## Si(100)-(2×1), with one OH and one H on each dimer, and every OH on the same side of the row, band of the Si-O stretch of OH bonded to Si (one mode per cell) at the reacting site after the step O-H* + Hf(NEtMe)4 → O-Hf(NEtMe)3* + HNEtMe, 1.2 nm² cell
DFT (PBEsol) results
remark: not checked against measurements; the product may have lower forms; rough, from few k-points
absolute IR intensity A per cell (E ∥ surface, both directions summed): 26 km/mol

## α-cristobalite SiO2(101) with 4.9 NH2 per nm², band of the umbrella of CH3 bonded to Si (3 modes per cell) at the reacting site after the step N-H* + SiMe3(NMe2) → N-SiMe3* + HNMe2, 1.6 nm² cell
DFT (PBEsol) results
remark: not checked against measurements; one of several forms of this termination; the product may have lower forms
IR intensity per cell with the field normal to the surface: 46 km/mol